Computed values

| Compound | Space group | System | Functional | Remark | Result | experiment |
|---|---|---|---|---|---|---|
| Ag-Au-Al compound Ag$_4$Au$_4$Al | Cm | +2% isotropic strain within the (001) plane | r2SCAN+D3(BJ)-ATM | - | volume 17.1 Å³/atom | - |
| Sr-Zn-Al compound Sr$_2$Zn$_3$Al | P$\bar{6}$m2 | - | PET-OMAD-S (machine-learned potential) | - | volume 24.6 Å³/atom | - |
| Co | Fm$\bar{3}$m | -1% [001] uniaxial strain | WC | - | computed band gap 0.00 eV | unstrained Co (A1, Fm-3m): band gap 0 eV (metallic, no gap) |
| Sc$_4$CPb$_2$ | I4/mmm | - | r2SCAN | - | shear modulus (Hill average) 50.15 GPa; Young's modulus (Hill average) 124.3 GPa; elastic constant C11 180.6 GPa; elastic constant C12 32.73 GPa; elastic constant C13 30.28 GPa; elastic constant C33 168.4 GPa | - |
| AsS | C2/c | - | r2SCAN+rVV10 | - | computed band gap 2.10 eV | AsS (realgar, P21/c): band gap 2.5 eV |
| Co-Mn compound CoMn$_7$ | Fm$\bar{3}$m | - | r2SCAN+rVV10 | not the ground state; doubtful | computed band gap 0.00 eV | - |
| SrCa$_3$Ge$_6$ (strontium calcium germanide) | Pm | - | PBEsol | - | volume 27.8 Å³/atom | - |
| Ba3ScMn2O9 | P-3m1 | - | CHGNet 0.3.0 (machine-learned potential) | not the ground state | volume 13.4 Å³/atom | - |